DFT results

formula, symmetry, functional, result
monoclinic NaHS, No. 11, the Bethe-Salpeter equation (on r²SCAN's bands), BSE binding energy of the lowest singlet exciton 0.719 eV; energy of the lowest singlet exciton relative to the lowest triplet 685.5 meV
trigonal CrAgRbO4, No. 156, the Bethe-Salpeter equation (on r²SCAN's bands), BSE binding energy of the lowest singlet exciton 1.044 eV; E(first bright exciton) − E(S_1) 204 meV; E(first non-dark singlet) − E(S_1) 77 meV; total oscillator strength density of the lowest-lying bright exciton 0.24 per nm³; first bright exciton's oscillator strength in its most strongly absorbed polarisation 0.4 per nm³; energy of the lowest singlet exciton relative to the lowest triplet 294.0 meV
Nb2NF7, C2/m, the Bethe-Salpeter equation (on r²SCAN's bands), BSE binding energy of the lowest singlet exciton 2.682 eV; E(first bright exciton) − E(S_1) 1541 meV; E(first non-dark singlet) − E(S_1) 1008 meV; total oscillator strength density of the lowest-lying bright exciton 3.17 per nm³; first bright exciton's oscillator strength in its most strongly absorbed polarisation 9.5 per nm³; energy of the lowest singlet exciton relative to the lowest triplet 352.0 meV
orthorhombic K2GeO2, No. 19, the Bethe-Salpeter equation (on r²SCAN's bands), BSE binding energy of the lowest singlet exciton 0.699 eV; E(first bright exciton) − E(S_1) 0.000 meV; total oscillator strength density of the lowest-lying bright exciton 1.25 per nm³; first bright exciton's oscillator strength in its most strongly absorbed polarisation 3.8 per nm³; energy of the lowest singlet exciton relative to the lowest triplet 502.1 meV
CuGaCl4, P-42c, the Bethe-Salpeter equation (on r²SCAN's bands), BSE binding energy of the lowest singlet exciton 0.755 eV; E(first bright exciton) − E(S_1) 0.000 meV; total oscillator strength density of the lowest-lying bright exciton 0.31 per nm³; energy of the lowest singlet exciton relative to the lowest triplet 101.4 meV
K2RhCl5·H2O, Pnma, the Bethe-Salpeter equation (on r²SCAN's bands), BSE binding energy of the lowest singlet exciton 2.016 eV; E(first non-dark singlet) − E(S_1) 1631 meV; energy of the lowest singlet exciton relative to the lowest triplet 455.8 meV
ZnMoO4, P2/c, the Bethe-Salpeter equation (on r²SCAN's bands), BSE binding energy of the lowest singlet exciton 0.403 eV; E(first bright exciton) − E(S_1) 0.000 meV; total oscillator strength density of the lowest-lying bright exciton 0.52 per nm³; first bright exciton's oscillator strength in its most strongly absorbed polarisation 1.6 per nm³; energy of the lowest singlet exciton relative to the lowest triplet 109.2 meV
orthorhombic SbOF, No. 19, the Bethe-Salpeter equation (on r²SCAN's bands), BSE binding energy of the lowest singlet exciton 0.751 eV; energy of the lowest singlet exciton relative to the lowest triplet 548.6 meV